DFT results

| crystal | case | theory | remark | energy of molecular adsorption, with negative values meaning bound [eV] |
|---|---|---|---|---|
| bare TiN(100) surface | bis(ethylbenzene)molybdenum adsorbed on a full inhibitor layer of butanethiol (bound by BuSH → C4H9S* + ½ H2; 5.6 per nm²), 1.78 nm² surface unit cell | r2SCAN+rVV10 | not checked against measurements; a structure isn't fully relaxed; its electronic state is in doubt; the reference layer relaxed to a lower form | -0.59 |
| a-SiO2 (4.1 OH/nm²) | MoO2Br2 adsorbed on a full inhibitor layer of acetic acid (bound by AcOH + OH* → C2H3O2* + H2O; 3.4 per nm²), less one molecule per cell,, 1.45 nm² surface unit cell | rev-vdW-DF2//r2SCAN+rVV10 | not checked against measurements; one patch of a glass that a learned potential made; the slab has a lower form | -0.63 |